First-principles data

Zn3BeS4 (space group R3m), P substitutional on S / the study of a defect (r2SCAN, against HSE06's band edges, with one trapped carrier's self-interaction removed) / defect formation energy E_f (EF at midgap, most favorable chemical potentials) 0.46 eV
Cu3Be (space group P4/mmm), (001) face / the study of adsorption in HSE06+D4 (starting from r2SCAN's structures) (remark: on one of two sides that nearly tie) / ΔE_H* (HSE06+D4) -0.29 eV
alpha-SnS (space group Pnma) / rev-vdW-DF2 / net magnetization 0.00 μB per atom
Na2CdSnS4 (space group I-4), neutral S vacancy defect, S-rich growth conditions / HSE06 / ΔEf 1.97 eV
La16Si11Sb (space group P-4), (100) surface / r2SCAN (remark: perhaps lowered by a distortion) / surface energy per unit area 0.96 J/m²
SrGd2O4 (space group Pnma), ion: Cu, by: interstitial, directions: 1 / a search for hops corrected in HSE06 (with a learned potential, which alone relaxed some or all structures) / copper interstitial migration energy along the most favorable pathway (HSE06) 0.963 eV
MgNiIr (space group Imma), (101) face / RPA, on RPBE's structures / RPA adsorption energy of CO -1.62 eV
Ba24MnMo7O48 (space group P1) / r2SCAN / G 39 GPa / E 103 GPa
PrTaO4 (space group P21/c) / r2SCAN+rVV10 (remark: 4f moments left out) / net magnetization 0.00 μB per atom
ordered MgTe0.8Se0.2 (space group P3m1), Bi substitutional on Te / the study of a defect (r2SCAN+rVV10, against HSE06's band edges) / defect formation energy E_f (EF at midgap, most favorable chemical potentials) 1.38 eV
Mg7Al22O40 (space group Cm) / HSE06 / average volume per atom 9.4 Å3/atom
HfTi3N4 (space group R-3m) / r2SCAN / G 189 GPa / E 464 GPa
MgHfB4 (space group P6/mmm) / r2SCAN / B0 189 GPa
SrTmF5 (space group C2/c) / HSE06 (remark: 4f levels left out) / calculated electronic band gap 9.60 eV
pyrochlore Y2Hf2O7 / HSE06 / calculated smallest valence-to-conduction band separation at the same k-point 4.81 eV / bandgap calculated with spin–orbit coupling (SOC) 4.74 eV
ScW(PO4)3 (space group R-3) / HSE06 / calculated smallest valence-to-conduction band separation at the same k-point 3.85 eV
ordered Mg0.5Cd0.5SiAs2 (space group I-4), (102) face / r2SCAN / surface energy per unit area 0.71 J/m²
Al72AsO72N23 (space group P3m1) / HSE06 / bandgap calculated with spin–orbit coupling (SOC) 3.92 eV
Ca8Mo15SbO32 (space group C2) / r2SCAN+U / net magnetization 0.05 μB per atom
alpha-Hg2MoO4 (space group C2/c) / r2SCAN+D4 (remark: without LO-TO splitting) / highest optical phonon frequency at Γ 894 cm-1
rock-salt PbTe (space group Fm-3m) / HSE06 / calculated electronic band gap 1.20 eV; vs lab value: band gap 0.31 eV (cubic, 298 K)
γ′-Ni3Al (space group Pm-3m) / r2SCAN / mean formation energy of a set of vacancies 1.90 eV
FeGa35N36 (space group P3m1) / r2SCAN / net magnetization 0.00 μB per atom
ullmannite (NiSbS) / r2SCAN+rVV10 / E_form -0.38 eV/atom